First-principles data

According to r2SCAN, TaZn (space group P4/mmm) has a phonon-induced electrical resistivity parallel to the basal plane at 300 K of 8.097 μΩ cm, a phonon resistivity ρph parallel to c at T = 300 K of 32.60 μΩ cm, a total EPC strength λ of 0.406 and a 300 K electron mean free path of 11.53 nm.
At the r2SCAN level, HfTiCu intermetallic (space group P4/nmm) shows a phonon-induced electrical resistivity parallel to the basal plane at 300 K of 28.04 μΩ cm, a phonon resistivity ρph parallel to c at T = 300 K of 56.08 μΩ cm, a total EPC strength λ of 0.307 and a 300 K electron mean free path of 6.335 nm.
According to r2SCAN, MgZrGa₆ intermetallic (space group P4/mmm) has a phonon-induced electrical resistivity parallel to the basal plane at 300 K of 21.05 μΩ cm, a phonon resistivity ρph parallel to c at T = 300 K of 20.11 μΩ cm, a total EPC strength λ of 0.660 and a 300 K electron mean free path of 6.112 nm.
At the r2SCAN level, zirconium oxide (Zr₂O) (space group P-31m) shows a phonon-induced electrical resistivity parallel to the basal plane at 300 K of 69.28 μΩ cm, a phonon resistivity ρph parallel to c at T = 300 K of 26.79 μΩ cm, a total EPC strength λ of 0.236 and a 300 K electron mean free path of 6.541 nm.
According to r2SCAN, Mg₂TaCu intermetallic (space group I4/mmm) has a phonon-induced electrical resistivity parallel to the basal plane at 300 K of 35.04 μΩ cm, a phonon resistivity ρph parallel to c at T = 300 K of 38.17 μΩ cm, a total EPC strength λ of 0.417 and a 300 K electron mean free path of 4.335 nm.
According to r2SCAN, Zr₂CAs (space group P6₃/mmc) has a phonon-induced electrical resistivity parallel to the basal plane at 300 K of 32.25 μΩ cm, a phonon resistivity ρph parallel to c at T = 300 K of 108.6 μΩ cm, a total EPC strength λ of 0.654 and a 300 K electron mean free path of 3.559 nm.
At the r2SCAN level, HfNbIr₄Zn₂ intermetallic (space group P4/mmm) shows a phonon-induced electrical resistivity parallel to the basal plane at 300 K of 21.57 μΩ cm, a phonon resistivity ρph parallel to c at T = 300 K of 4.096 μΩ cm, a total EPC strength λ of 0.230 and a 300 K electron mean free path of 15.73 nm.
At the PBEsol level, Ti4C2SbTe (space group P-6m2) (on the lattice of Hf4C2SbTe) shows a phonon-induced electrical resistivity parallel to the basal plane at 300 K of 43.13 μΩ cm, a phonon resistivity ρph parallel to c at T = 300 K of 95.13 μΩ cm, a total EPC strength λ of 0.487 and a 300 K electron mean free path of 3.487 nm.
At the r2SCAN level, Hf2CoPdGe2 (space group P3m1) shows a phonon-induced electrical resistivity parallel to the basal plane at 300 K of 54.42 μΩ cm, a phonon resistivity ρph parallel to c at T = 300 K of 252.6 μΩ cm, a total EPC strength λ of 0.408 and a 300 K electron mean free path of 3.866 nm.
According to r2SCAN, Ti2AlN (space group R3m) has a phonon-induced electrical resistivity parallel to the basal plane at 300 K of 14.74 μΩ cm, a phonon resistivity ρph parallel to c at T = 300 K of 34.76 μΩ cm, a total EPC strength λ of 0.270 and a 300 K electron mean free path of 8.055 nm. Measurements on Ti2AlN (MAX phase, P63/mmc) find a resistivity of 25 μΩ cm (300 K, residual resistivity ratio 8.5). Measurements on Ti2AlN (P63/mmc) find a resistivity of 25 μΩ cm (300 K, residual resistivity ratio 8.6).
At the r2SCAN level, Sc2N (space group I41/amd) shows a phonon-induced electrical resistivity parallel to the basal plane at 300 K of 111.3 μΩ cm, a phonon resistivity ρph parallel to c at T = 300 K of 77.34 μΩ cm, a total EPC strength λ of 0.563 and a 300 K electron mean free path of 2.450 nm.
At the r2SCAN level, Mg₃Rh₂PdIn₃ intermetallic (space group P-62m) shows a phonon-induced electrical resistivity parallel to the basal plane at 300 K of 14.58 μΩ cm, a phonon resistivity ρph parallel to c at T = 300 K of 27.84 μΩ cm, a total EPC strength λ of 0.348 and a 300 K electron mean free path of 9.071 nm.
According to r2SCAN, Mg₂CuSn intermetallic (space group P4/mmm) has a phonon-induced electrical resistivity parallel to the basal plane at 300 K of 7.917 μΩ cm, a phonon resistivity ρph parallel to c at T = 300 K of 9.540 μΩ cm, a total EPC strength λ of 0.505 and a 300 K electron mean free path of 10.84 nm.
At the PBEsol level, HfIr₂Cu intermetallic (space group I4/mmm) (at the lattice parameters of TaIr₂Cu) shows a phonon-induced electrical resistivity parallel to the basal plane at 300 K of 17.43 μΩ cm, a phonon resistivity ρph parallel to c at T = 300 K of 20.07 μΩ cm, a total EPC strength λ of 0.460 and a 300 K electron mean free path of 6.466 nm.
At the PBEsol level, zirconium palladium nitride (Zr₂PdN) (space group R-3m) (at the lattice parameters of Ti₂PdN) shows a phonon-induced electrical resistivity parallel to the basal plane at 300 K of 17.01 μΩ cm, a phonon resistivity ρph parallel to c at T = 300 K of 49.46 μΩ cm, a total EPC strength λ of 0.525 and a 300 K electron mean free path of 5.060 nm.
At the r2SCAN level, NbIr₅Al₄ intermetallic (space group P4/mmm) shows a phonon-induced electrical resistivity parallel to the basal plane at 300 K of 4.645 μΩ cm, a phonon resistivity ρph parallel to c at T = 300 K of 5.566 μΩ cm, a total EPC strength λ of 0.324 and a 300 K electron mean free path of 48.16 nm.
According to PBEsol, ZrNb2N3 (space group R32) has a phonon-induced electrical resistivity parallel to the basal plane at 300 K of 51.42 μΩ cm, a phonon resistivity ρph parallel to c at T = 300 K of 17.82 μΩ cm, a total EPC strength λ of 0.363 and a 300 K electron mean free path of 5.812 nm.
At the PBEsol level, ZrNiSn intermetallic (space group P6₃mc) (at the lattice parameters of ZrPdSn) (remark: doubtful) shows a phonon-induced electrical resistivity parallel to the basal plane at 300 K of 36.28 μΩ cm, a phonon resistivity ρph parallel to c at T = 300 K of 84.71 μΩ cm, a total EPC strength λ of 0.089 and a 300 K electron mean free path of 20.95 nm.
According to r2SCAN, TiPd2Zn (space group I4/mmm) (remark: doubtful) has a phonon-induced electrical resistivity parallel to the basal plane at 300 K of 35.24 μΩ cm, a phonon resistivity ρph parallel to c at T = 300 K of 35.83 μΩ cm, a total EPC strength λ of 0.098 and a 300 K electron mean free path of 23.71 nm.
According to PBEsol, palladium aluminum oxide (PdAlO₂) (space group P6₃/mmc) (at the lattice parameters of PdGaO₂) has a phonon-induced electrical resistivity parallel to the basal plane at 300 K of 3.607 μΩ cm, a phonon resistivity ρph parallel to c at T = 300 K of 69.93 μΩ cm, a total EPC strength λ of 0.071 and a 300 K electron mean free path of 46.82 nm.
According to PBEsol, fluorite-type CoSi₂ (space group Fm-3m) (biaxial ε∥ = +2%, (111) plane) has a phonon-induced electrical resistivity parallel to the basal plane at 300 K of 10.54 μΩ cm, a phonon resistivity ρph parallel to c at T = 300 K of 10.31 μΩ cm, a total EPC strength λ of 0.415 and a 300 K electron mean free path of 9.559 nm. When unstrained CoSi2 (Fm-3m) is measured, the resistivity is 15 μΩ cm (single crystal, 298 K, high residual resistivity from defects). When unstrained CoSi2 (fluorite, Fm-3m) is measured, the resistivity is 15 μΩ cm (298 K, approximate).
At the PBEsol level, Sc₃Pd₂Cu intermetallic (space group P4/mmm) shows a phonon-induced electrical resistivity parallel to the basal plane at 300 K of 14.42 μΩ cm, a phonon resistivity ρph parallel to c at T = 300 K of 23.46 μΩ cm, a total EPC strength λ of 0.388 and a 300 K electron mean free path of 6.193 nm.
According to PBEsol, calcium scandium nickel arsenide (CaScNi₂As₂) (space group P-3m1) (at the lattice parameters of CaYNi₂As₂) has a phonon-induced electrical resistivity parallel to the basal plane at 300 K of 21.48 μΩ cm, a total EPC strength λ of 0.353 and a 300 K electron mean free path of 6.136 nm.
At the r2SCAN level, Si2CGe (space group P3m1) (+0.8% biaxial strain in the (0001) plane) shows a phonon-induced electrical resistivity parallel to the basal plane at 300 K of 69.24 μΩ cm, a phonon resistivity ρph parallel to c at T = 300 K of 154.4 μΩ cm, a total EPC strength λ of 0.598 and a 300 K electron mean free path of 5.133 nm.